At the r2SCAN level, VRhSb in F-43m (at 2.5 GPa) shows a lattice constant a of 6.014 Å, a density of 8.415 g/cm³, a mean distance to the nearest neighbour of 2.604 Å, a shortest distance from V to its first shell of neighbours of 2.604 Å, a longest distance from V to its first shell of neighbours of 2.604 Å and a change in volume of -1.550 %.
According to r2SCAN, BaMgSe4Zr in P4/nbm, no. 125 has a lattice constant a of 8.280 Å, a lattice constant c of 6.658 Å, a density of 4.138 g/cm³, a mean distance to the nearest neighbour of 2.681 Å, a shortest distance from Mg to its first shell of neighbours of 2.620 Å and a longest distance from Mg to its first shell of neighbours of 2.620 Å.
According to r2SCAN, C2NbTi in R-3m, no. 166 has a lattice constant a of 3.119 Å, a lattice constant c of 15.25 Å, a density of 6.389 g/cm³ and a mean distance to the nearest neighbour of 2.196 Å.
According to r2SCAN, SnSi7 in I-42m has a lattice constant a of 5.577 Å, a lattice constant c of 11.13 Å, a density of 3.024 g/cm³, a mean distance to the nearest neighbour of 2.382 Å, a shortest distance from Sn to its first shell of neighbours of 2.560 Å and a longest distance from Sn to its first shell of neighbours of 2.560 Å.